DFT results

Zn12SbAs7O24 (P1, triclinic); PBEsol; heat of formation: -1.39 eV atom⁻¹
RuPt5Pd4 (P4/mmm); PBEsol; heat of formation: -0.03 eV atom⁻¹
Y10CdAg (I4/mmm, tetragonal); PBEsol; calculated band gap: 0.00 eV
Mg6S5Se(010) surface (C2/m, monoclinic), 16.6 Å thick film; HSE06; ionisation energy: 5.60 eV
Ti4Pd(101) surface (I4/mmm, tetragonal), 9.1 Å thick film; r²SCAN; calculated band gap: 0.00 eV
NbFe4B2, slab cut parallel to the (100) plane, ~8 Å thick, indexed on the ordered crystal's axes, outermost Fe replaced by Os; MS-PBEl; E_vac − EF: 5.00 eV
V2RhPd2(101) surface (I4/mmm, tetragonal), 8.0 Å thick film; r²SCAN (remark: doubtful); net magnetic moment μ: 0.34 μB/atom
CoNi3(11-20) surface (R-3m, rhombohedral), 3.7 Å thick film; PBEsol; avg. NN distance rNN: 2.315 Å; geometric slab thickness excluding atomic radii: 2.290 Å; smallest interatomic separation: 2.239 Å
TaZn7 (Fm-3m), neutral O interstitial, 32-atom cell; OFR2; DOS within ~0.4 eV of EF: 0.359 states/eV per atom
Cr3CAs(110) surface (Cmcm, orthorhombic), 11.2 Å thick film; PBEsol (remark: not the ground state; doubtful); net magnetic moment μ: 0.34 μB/atom
Pt7Sn3 (C2/m), (110) surface, 7.6 Å film; HSE06; E_vac − EF: 4.94 eV
Hf2SnSe6, two-dimensional (2D) nanosheet; PBEsol; ionisation energy: 5.72 eV